When cubic manganese disulfide (MnS2) (Fd-3m, No. 227) is calculated with DFT (r2SCAN), the density of states within about 0.4 eV of the Fermi level is 0.169 states/eV per atom, the spin polarisation near the Fermi level is 26.95 % and the largest spin moment on one atom is 3.108 μB. Experimentally, MnS2 (pyrite, Pa-3) has an ordered moment of 5 μB (for Mn). We ran rev-vdW-DF2 on trigonal Sn2Si4C5Ge (P3m1, No. 156) (+1% (0001) biaxial strain) and found that its density of states within about 0.4 eV of the Fermi level is 0.169 states/eV per atom, its energy relative to the unstrained cell is 3.169 meV/atom and its mean in-plane stress, positive in tension is 3.590 GPa. We ran DFT (PBE) on LiNbO3-type manganese titanate (+3% (0001) biaxial strain) (remark: doubtful) and found that its electron effective mass is 2.40 electron masses. We ran rigid-ion Morse (force field) on tetragonal Ti2CaBaO6 (P4/mmm, No. 123) (P4/mmm configuration, 67% heteroatomic pairs) and found that its volume is 12.1 Å³ per atom.